DFT results

Within r²SCAN, Y2Ir4InSi3 (P-4m2, #115) is found to have an Y 4d contribution to N(E_F) in states per eV per Y atom of 0.71, an Ir 5d contribution to N(E_F) in states per eV per Ir atom of 0.48, an In 5s contribution to N(E_F) in states per eV per In atom of 0.040, an In 5p contribution to N(E_F) in states per eV per In atom of 0.48 and a Si 3p contribution to N(E_F) in states per eV per Si atom of 0.41. Y3ScZn8 (R3m, #160) was studied in r²SCAN, where its Y 4d contribution to N(E_F) in states per eV per Y atom equals 1.04, its Sc 3d contribution to N(E_F) in states per eV per Sc atom equals 1.44 and its Zn 3d contribution to N(E_F) in states per eV per Zn atom equals 0.012. La6CoAg2 (P21/c) was studied in r²SCAN, where its La 5d contribution to N(E_F) in states per eV per La atom equals 1.03, its La 4f contribution to N(E_F) in states per eV per La atom equals 0.097, its Co 3d contribution to N(E_F) in states per eV per Co atom equals 0.31 and its Ag 4d contribution to N(E_F) in states per eV per Ag atom equals 0.045. SrAu2Ga5 (C2/m, #12) was studied in r²SCAN, where its Sr 4d contribution to N(E_F) in states per eV per Sr atom equals 0.23, its Au 5d contribution to N(E_F) in states per eV per Au atom equals 0.086, its Ga 4s contribution to N(E_F) in states per eV per Ga atom equals 0.068 and its Ga 4p contribution to N(E_F) in states per eV per Ga atom equals 0.26. Within r²SCAN, Zr2MnIr3 (R-3m, #166) is found to have a Zr 4d contribution to N(E_F) in states per eV per Zr atom of 0.88, a Mn 3d contribution to N(E_F) in states per eV per Mn atom of 0.61 and an Ir 5d contribution to N(E_F) in states per eV per Ir atom of 0.55. Within r²SCAN, Rh3Zn (Cmmm, #65) is found to have a Rh 4d contribution to N(E_F) in states per eV per Rh atom of 1.01 and a Zn 3d contribution to N(E_F) in states per eV per Zn atom of 0.015. SrNiAs (P63/mmc, #194) was studied in r²SCAN, where its Sr 4d contribution to N(E_F) in states per eV per Sr atom equals 0.24, its Ni 3d contribution to N(E_F) in states per eV per Ni atom equals 1.19, its As 4s contribution to N(E_F) in states per eV per As atom equals 0.017 and its As 4p contribution to N(E_F) in states per eV per As atom equals 0.54. TiTa5Fe6 (Immm, #71) was studied in r²SCAN, where its Ti 3d contribution to N(E_F) in states per eV per Ti atom equals 0.45, its Ta 5d contribution to N(E_F) in states per eV per Ta atom equals 0.58 and its Fe 3d contribution to N(E_F) in states per eV per Fe atom equals 0.45.